Calculated properties

With rev-vdW-DF2, we obtain for adsorbed H atom on CN-precovered Ru(0001), CN precoverage 3.9 × 10¹⁴ cm⁻² (slab area 1.02 × 10⁻¹⁴ cm² per cell) (remark: this method missed its lab check on clean surfaces) an energy of formation from H2(g) of -0.48 eV and a weakening of adsorption relative to the clean surface (positive if weaker) of 0.14 eV.

With GGA-PBEsol, we obtain for the Rh(331) surface vacancy (fcc) (ideal, unreconstructed surface) (remark: not checked against measurements) an energy of formation, E_f, measured from the bulk of 0.62 eV.

With optB88-vdW//rev-vdW-DF2, we obtain for atomic H adsorbed on Ir(111) precovered with 3.9 C per nm² (1.03 nm² cell) (remark: the same calculation in rev-vdW-DF2 missed its lab check on clean surfaces; the layer rearranges into a lower form than its reference; the search may have missed a lower arrangement of the layer) an energy of formation from H2(g) of -0.35 eV and a weakening of adsorption relative to the clean surface (positive if weaker) of 0.12 eV.

With RPBE//rev-vdW-DF2, we obtain for the WO(N(CH3)2) adsorbate on W(110) (remark: the same calculation in rev-vdW-DF2 missed its lab check) a formation energy relative to W(s), CH4(g), NH3(g), H2O(g) and H2(g) of 1.08 eV.

Calculations on interstitial O near the interface of ZrO2/SiO2 on Si(001) (3.2 Å into the amorphous ZrO2 from interface 3, the second interface of SiO2 with ZrO2, bonded to 3 Zr at charge -2, Fermi level at the VBM of Si, against O2 molecules) with r²SCAN (remark: one site in one model; not converged with the cell's size; not checked against measurements) yield a formation energy of the defect with charge q = -2 of -3.56 eV.

With r²SCAN, we obtain for oxygen interstitial (O_i) in amorphous In-Zn oxide with In:Zn = 1:3 (mean over sites, Fermi level at the conduction band minimum, against ½O2) (remark: a learned potential made the glass; not checked against measurements, and a related check on crystals missed) a formation energy at charge 0 of 0.66 eV and a formation energy at charge -2 of -0.12 eV.

Calculations on F occupying the oxygen site in amorphous 1:3:2 In-Ga-Zn oxide (O site, pre-defect bonds 1.82/1.83 Å to Ga and 1.99 Å to Zn, EF = EC, vs. ½F2 and ½O2) with DD-PBE0 (remark: a learned potential made the glass; not checked against measurements; one site in one model) yield a formation energy at charge +1 of 0.54 eV.

Calculations on BN(CH3)2(ads) on Mo(111) with r²SCAN+rVV10//rev-vdW-DF2 (remark: the same calculation in rev-vdW-DF2 missed its lab check) yield an energy of formation from BH3(g), NH3(g), CH4(g) and H2(g) of -0.86 eV.

With RPBE//rev-vdW-DF2, we obtain for adsorbed (CH3)3CNH on ε-TaN(10-11) (N termination) (remark: the same calculation in rev-vdW-DF2 missed its lab check) a reaction energy to form it from the gases CH4, NH3 and H2 of 2.32 eV.

Calculations on interstitial O in amorphous InGaZnO4 (cooling rate of 3 × 10¹² K/s) (at a site where it rests at charge 0 as a peroxide ion, with O bonded to Ga at 1.98 Å, In at 2.39 Å, In at 2.48 Å, and O bonded to Zn at 2.09 Å, Zn at 2.12 Å, Ga at 2.13 Å, Fermi level at the conduction band minimum, against ½O2) with HSE06 (relaxed in HSE06) (remark: a learned potential made the glass; not checked against measurements, and a related check on crystals missed; one site in one model; includes a lasting rearrangement of the glass) yield a formation energy at charge -2 of -0.71 eV.

With rev-vdW-DF2, we obtain for N(CH3)2* on Si-terminated t-MoSi2(112) (remark: this method missed its lab check) a reaction energy to form it from the gases CH4, NH3 and H2 of 0.63 eV.

With r²SCAN, we obtain for Cl occupying the oxygen site in amorphous 2:1:1 In-Ga-Zn oxide (replacing O that was bonded to In at 2.10, 2.17, 2.19 and 2.38 Å, Fermi energy at the conduction band edge, with respect to ½Cl2 and ½O2) (remark: a learned potential made the glass; not checked against measurements; one site in one model; in a larger cell the conduction band may take its electrons) a formation energy at charge -1 of 2.26 eV.